{"compound": "non-crystalline InGaZnO4", "system": "O atom (neighbours Zn at 1.90 Å (which has 3 O), Zn at 2.00 Å (4 O), In at 2.17 Å (5 O); 2.03 Å from the defect) at an O vacancy (charge +2; the missing O was bonded to 1 In and 3 Zn; nearest metals Zn at 2.2 Å, In at 2.2 Å, Zn at 2.4 Å, Zn at 2.5 Å and Zn at 3.3 Å), broadening of 1 eV, energy axis shifted so the ZnO peak matches experiment", "method": "LAK with a full core hole on r2SCAN geometries", "remark": "such values missed their lab check; a learned potential made the glass", "O K-edge absorption onset at a cross section of 0.25 Mb [eV]": 531.54, "centroid energy of the O K-edge absorption spectrum between 528 and 548 eV [eV]": 537.91, "1st peak energy in O K-XANES (of 3 peaks) [eV]": 533.4, "position of the 2nd of 3 oxygen K-edge absorption peaks [eV]": 537.5, "O K-edge absorption peak energy (3rd of 3 peaks) [eV]": 542.3}